| Crystal | Symmetry | Method | SOC-induced valence-band spin splitting [meV] | α (VB spin splitting) [eV Å] | Spin splitting ΔCB [meV] | Spin-splitting coefficient αCB [eV Å] |
|---|---|---|---|---|---|---|
| KAgSe2 | C2/c | r²SCAN with spin–orbit coupling | 0.00 | 0.00 | 0.00 | 0.00 |